DFT results

compound	space group	system	functional	result
intermetallic CaScPb6	P4/mmm, no. 123	on the lattice of CaScIn6	TPSS	near-Fermi-level density of states (DOS, window half-width ≈ 0.2 eV) 0.512 states/eV per atom
copper antimonide CuSb	P21/m, no. 11	at 2 GPa	r²SCAN	near-Fermi-level density of states (DOS, window half-width ≈ 0.2 eV) 0.387 states/eV per atom; mean magnitude of the group velocity on the Fermi surface 10.04 10⁵ m/s
TiVS2Se2	P-3m1	-	rVV10	near-Fermi-level density of states (DOS, window half-width ≈ 0.2 eV) 0.410 states/eV per atom; spin polarisation near the Fermi level 10.25 %; maximum spin magnetic moment on a single atom 0.860 μ_B; magnetocrystalline anisotropy constant K (K > 0 for an easy axis) -0.331 MJ/m³; orbital magnetic moment of the most magnetic element -0.010 μ_B; Voigt–Reuss–Hill shear modulus 26.82 GPa
scandium bismuth selenide Sc4Bi3Se	Cmmm, no. 65	at 4.5 GPa	vdW-DF-cx	near-Fermi-level density of states (DOS, window half-width ≈ 0.2 eV) 0.370 states/eV per atom